First-principles data

According to PBEsol, randomly distributed H interstitials in Mo in Im-3m, No. 229 (3.0 for every 100 atomic sites of the perfect crystal) has a r.m.s. atomic displacement √⟨u²⟩ relative to the lattice sites of 0.03 Å, a largest principal strain against the perfect crystal at equal volume (in any cell, uncertain by up to 2 points) of 0.2 % and an average number of Mo neighbors per interstitial atom of 4.
At the PBEsol level, randomly located lithium vacancy defects (V_Li) in Al3Li in Pm-3m, No. 221 (23% of Li sites, equivalent to 5.8 per 100 total lattice sites) shows a r.m.s. atomic displacement √⟨u²⟩ relative to the lattice sites of 0.04 Å and a largest principal strain against the perfect crystal at equal volume (in any cell, uncertain by up to 2 points) of 0.2 %.
According to PBEsol, anti-site disordering in TiSi in Pnma, No. 62 (long-range order parameter S = 0.75, with 1 fully ordered and 0 fully disordered) (remark: the lattice partly rebuilt itself on relaxing; a cell changed shape, which a film might not allow) has a r.m.s. atomic displacement √⟨u²⟩ relative to the lattice sites of 0.46 Å and a largest principal strain against the perfect crystal at equal volume (in any cell, uncertain by up to 2 points) of 3.8 %.
According to PBEsol, randomly placed W vacancies in WSi2 in I4/mmm (3.2 per 100 lattice sites, or 10% of the W sites) has a r.m.s. atomic displacement √⟨u²⟩ relative to the lattice sites of 0.06 Å and a largest principal strain against the perfect crystal at equal volume (in any cell, uncertain by up to 2 points) of 0.6 %.